[vdW-DF2] CO2 on the bare ruthenium (0001) surface, coverage 0.99 per nm², intact: shortest interfacial C-Ru bond, adsorbate C to substrate Ru = 2.15 angstrom